Simulation summary

When a pair of substitutional P and S atoms on the Cu sublattice of Cu [Fm-3m, No. 225] (periodic simulation cell of 108 sites) is calculated with DFT (r2SCAN) (remark: this method missed its lab check on indium's pairs in Cu and Ag; the two sharing one site, which wasn't tried, may be lower), the binding energy (of the most stable configuration found, positive if they attract) is 0.140 eV.